First-principles data

Within LAK on r2SCAN geometries, a Ga atom (bonded to 4 O; 3.74 Å from the defect) at interstitial H (charge -1; as H on metal; nearest metals Zn at 1.7 Å, Zn at 1.7 Å, In at 2.6 Å, Ga at 3.3 Å and Zn at 3.3 Å) in amorphous InGaZnO4 (remark: such values missed their lab check; a learned potential made the glass; usually not the lowest form at this charge) is found to have a ⁷¹Ga C_Q of 8.5 MHz.